{"compound": "bismuth occupying the germanium site at the interface of GaAs grown on (001)-oriented germanium", "system": "2D concentration of 0.78×10¹⁴ atoms per cm²", "method": "DFT (r2SCAN)", "E_seg (from bulk Ge) [eV]": 0.00}